With HISS+SOC, we obtain for the (100) surface plane of vanadium hafnium tantalum carbide VHfTaC3 (No. 107) (6.3-Å-thick slab) a mean density of states in a window of roughly ±0.2 eV centred on E_F of 0.353 states/eV per atom.
Calculations on BiSb3S2Te4 (No. 6) with HSE06+D3 yield a calculated minimum vertical band gap of 0.661 eV.
Calculations on SrFeO6I (No. 149) with revTPSS (remark: not the ground state) yield a maximum spin magnetic moment on a single atom of 1.062 μB.
Calculations on a Ga atom occupying a B lattice site (Ga_B) (site 3 of 3) in AlB6N7 (No. 5) (substitution level 1/24) with r2SCAN+SOC (remark: doubtful: it includes the strain energy of another functional's geometry) yield an energy of substitution of 3.18 eV.
With r2SCAN, we obtain for the (11-20) surface of InGa3P3Sb (P3m1) (4.0 Å film) a mean NN distance of 2.353 angstrom, a slab thickness d between the centres of the outermost atoms of 2.944 angstrom and a separation of the closest pair of atoms of 2.282 angstrom.
Calculations on a 2D sheet of ScAgP2Se6 (No. 163) (layer number N = 1) with HSE06+D3 yield a calculated band gap E_g of 2.71 eV.
Calculations on an Al atom occupying a Si lattice site (Al_Si) (site 2 of 2) in W2TiSi2C5 (No. 156) (substitution level 1/8) with TM (remark: doubtful: it includes the strain energy of another functional's geometry) yield an energy of substitution of 0.03 eV.
Calculations on the (100) surface of Ir3Cu4Al3 (P2/m) (16.9 Å film) with r2SCAN+SOC yield an electron work function of 4.62 eV.
Calculations on a Ru atom occupying an Ir lattice site (Ru_Ir) in intermetallic Y4IrIn (No. 216) (substitution level 1/4) with r2SCAN yield a mean density of states in a window of roughly ±0.4 eV centred on E_F of 0.769 states/eV per atom.
With LDA, we obtain for Hf substituting for Fe in L12 Ni3Fe (Pm-3m) (1 in 8) a mean density of states in a window of roughly ±0.4 eV centred on E_F of 0.988 states/eV per atom, a spin polarization P close to the Fermi level of -48.86 %, a net spin magnetization integrated over the cell of 32.19 μB and a maximum spin magnetic moment on a single atom of 2.813 μB.
Calculations on Cl substituting for S in LiHg2TlS4 (I-42m) (1 in 16) with SCAN yield a calculated largest gap near E_F of 0.541 eV and a calculated E_gap (HOMO-LUMO) of 0.000 eV.
With rev-vdW-DF2, we obtain for a neutral Ge-on-Ga antisite in Ca3Pd2Ga3Ge (P31m) (27-atom cell, from the pure elements) (remark: doubtful: it includes the strain energy of another functional's geometry) an E_form of 0.14 eV.
Calculations on ordered Si0.5Sn0.5 (No. 5) with r2SCAN yield a calculated E_gap (HOMO-LUMO) of 0.082 eV.
Calculations on a N atom occupying an O lattice site (N_O) (site 8 of 9) in Al2O3 (aluminum(III) oxide) (No. 6) (substitution level 1/18) with GW (G0W0 from r2SCAN) yield a calculated E_gap (HOMO-LUMO) of 4.231 eV.
With r2SCAN, we obtain for a C atom occupying a N lattice site (C_N) in RaHN (No. 107) (substitution level 1/8) an energy of substitution of 3.33 eV.
With r2SCAN, we obtain for a neutral Rh-on-Al antisite in Ti2RhPtCu2Al2 (P-4m2) (32-atom cell, from the pure elements) an E_form of 1.32 eV.